Q: What does r2SCAN give for Y substituting for Sc (site 1 of 2) in Sc2GaAl3N6 (space group P4mm) (1 in 8)?
A: The substitution energy is 1.99 eV.

Q: What does PBEsol+DMFT give for LaRhNP (space group P4/nmm)?
A: The highest long-lived on-site d-electron moment in the paramagnetic (PM) phase is 0.067 μB, the highest instantaneous on-site magnetic moment of the d electrons is 1.187 μB and the mass enhancement factor is 1.061.